First-principles data

## Mg₃WN₄ [Pmn2₁, #31], W monovacancy
HSE06 results
remark: further charges may be stable
ε(-/2-) − Ev: 3.80 eV
Ec − ε(-/2-): 1.03 eV
ε(2-/5-) − Ev: 4.57 eV
Ec − ε(2-/5-): 0.26 eV